Calculated properties

## La3Ga3Al2SnO14 (space group P321, No. 150)
r²SCAN results
bulk modulus: 139 GPa

## ZnGa7 (space group Pm)
r²SCAN results
bulk modulus: 64 GPa

## NbMoGeSi3 (space group P4mm, No. 99)
r²SCAN results
bulk modulus: 189 GPa

## Lu6C2O2N (space group C2/m, No. 12)
r²SCAN results
bulk modulus: 136 GPa

## Cu2CdSiTeSe3 (space group Cm, No. 8)
r2SCAN+rVV10 results
bulk modulus: 66 GPa

## Y4CdMo3O16 (space group P2/c, No. 13)
r²SCAN results
bulk modulus: 99 GPa

## trizirconium tetranitride (space group Cmmm, No. 65)
r²SCAN results
bulk modulus: 197 GPa
lab value: Zr3N4 (cubic, I-43d): bulk modulus 224 GPa

## Al5RhTe3O18 (space group Cmm2, No. 35)
r²SCAN results
bulk modulus: 228 GPa